C10H14O4Pt (P-1), -0.5% biaxial strain in the (001) plane
functional: r2SCAN+rVV10
maximum first-shell bond length around platinum: 1.986 Å
(001) out-of-plane strain: 0.321 %